First-principles data

La2PbS4 (No. 9) by r²SCAN, of the electrons alone, at long wavelengths -> linear birefringence 0.052, index of refraction 2.931
AsBr2Sc3Se2 (No. 71) by HSE06+D3 -> enthalpy of formation -1.85 eV per atom
PbSe (No. 63) by rev-vdW-DF2 -> magnetic moment 0.00 Bohr magnetons per atom
CdGeO3 ilmenite by a calculation of effective masses (r²SCAN on HSE06's structure, without spin-orbit coupling) -> average effective mass of holes 3.03 m0, electron DOS mass 0.23 m0, m*e along the lightest axis 0.22 m0, heaviest principal electron mass 0.24 m0, energy of the next band above the CBM at the same k-point, relative to the CBM 4.32 eV, hole DOS mass 11.10 m0